Calculated properties

hybrid DFT (HSE06) run on aragonite CaCO₃(001) surface, 7.9 Å thick film finished: E_vac − E_CBM = 0.71 eV
r2SCAN+rVV10 run on CuC₄N₂H₄Cl₂, neutral C_N defect in a sheet, simulation box of 26 atoms finished: E_vac − E_CBM = 4.88 eV